When Li2InGaSe4 in I-4 is calculated with r²SCAN+rVV10, the calculated density is 4.37 g/cc, the signed distance to the hull of all other phases (positive above) is 0 meV atom⁻¹ and the atomization energy per atom is 3.49 eV atom⁻¹.
When the (110) surface of Ti2TaO2N3 in Cmcm is calculated with r2SCAN meta-GGA, the surface energy per unit area is 1.0 J/m^2.
When Zr2CuSi in P21/m is calculated with r2SCAN meta-GGA, the ΔH$_{f}$ is -0.6 eV atom⁻¹.
We ran r²SCAN+rVV10 on trigonal Al1 P4 Ti3 in P3m1 and found that its ΔH$_{f}$ is -1.1 eV atom⁻¹.
We ran r²SCAN+U+rVV10 on orthorhombic O4 S1 Ti1 in Pnma and found that its ΔH$_{f}$ is -2.2 eV atom⁻¹.
When InAl4As5 in P21 is calculated with r²SCAN+rVV10, the computed minimum direct band gap is 2.00 eV.
When orthorhombic As2 Sr3 in Cmcm (no spin) is calculated with r2SCAN meta-GGA, the calculated density is 4.02 g/cc and the atomization energy per atom is 3.52 eV atom⁻¹.
We ran DFT (PBEsol) on orthorhombic Fe1 Ni1 Si1 in Pnma (remark: the magnetic order is undecided) and found that its largest site-resolved magnetic moment is 0.34 μ_B, its μ$_{0M}$ is 0.00 T, its magnitude of the spin polarization at the Fermi level is 0.00 % and its E(lowest non-FM order) − E(FM) is -1 meV per magnetic atom.
When the (221) surface of Mn2ZnSn in Cmcm is calculated with r²SCAN+rVV10, the surface energy per unit area is 1.1 J/m^2.
When the triclinic Ge1 H1 Si2(110) surface in P$\bar{1}$ is calculated with r2SCAN meta-GGA, the surface energy per unit area is 0.8 J/m^2.
We ran r2SCAN meta-GGA on monoclinic Ge5 Si1 Sn1 in P2$_{1}$ and found that its total magnetic moment per atom is 0.0 μB per atom.
When monoclinic Ba1 Cu1 O2 in C2 is calculated with r²SCAN+U, the total magnetic moment per atom is 0.0 μB per atom.
When monoclinic Cu1 O5 Sr4 in C2/m is calculated with r2SCAN meta-GGA, the largest site-resolved magnetic moment is 0.52 μ_B, the μ$_{0M}$ is 0.00 T and the E(lowest non-FM order) − E(FM) is -166 meV per magnetic atom.
We ran r²SCAN+U on monoclinic Fe8 Ni1 O16 Zn3 in C2 and found that its total magnetic moment per atom is 0.0 μB per atom.
When trigonal Be2 Ni1 in P$\bar{3}$m1 is calculated with DFT (PBEsol), the calculated density is 5.03 g/cc, the signed distance to the hull of all other phases (positive above) is 39 meV atom⁻¹ and the DOS at E$_{F}$ is 0.29 per eV per atom.
Measurements on Fe2 O3 (spinel, Fd-3m) find a saturation magnetisation of 0.524 T (cation-deficient spinel, varies with heat treatment and atmosphere). When orthorhombic Fe2 O3 in Imma is calculated with r²SCAN+U, the μ$_{0M}$ is 0.52 T and the E(lowest non-FM order) − E(FM) is -281 meV per magnetic atom.